Crystal	System	Method	Remark	Thickness above which it is more stable than the rutile (P42/mnm) phase (at that phase's density) [nm]
a free film of α-PbO2-type (Pbcn) TiO2	with water at a chemical potential of -1.0 eV from a free molecule's energy at 0 K, from bulk and surface energies alone	r²SCAN on r²SCAN+rVV10 geometries	the same calculation in r2SCAN+rVV10 missed its lab check; probably wrong, as the bulk phases come out in the wrong order	3.1